Computed values

SrRe2N4 (Cmm2)
functional: HSE06
calculated min. direct gap: 1.41 eV

Cs2KVF6 (I4/mmm)
functional: PBE
calculated min. direct gap: 0.23 eV